Computed values

At the r2SCAN-D4//ωB97X-D3(BJ) level, the gas-phase EI fragmentation pathway GeH₃I + e⁻ → GeH₃ + I⁺ + 2e⁻ (remark: not checked against measurements) shows an Eth (thermochemical, 0 K) of 13.17 eV. According to HSE06 ΔSCF on r2SCAN+rVV10 geometries, a C atom (in C8H20HfO4; bonded to 2 H, O and C; C-O 1.45 Å, C-C 1.51 Å) of reacted Hf(OEt)4 (split into C6H15HfO3 (on O) and C2H5O (on Si)) on amorphous SiO₂ bearing 4.1 OH groups per square nanometer (coverage 0.34 per nm²) (remark: not checked against measurements; one small patch, and a learned potential made the glass; the surface is metastable, as it has a lower form; other products may be lower) has a core-level C 1s binding-energy shift (relative to C bonded to 2 H, O and C in gaseous Hf(OEt)4) of 0.42 eV.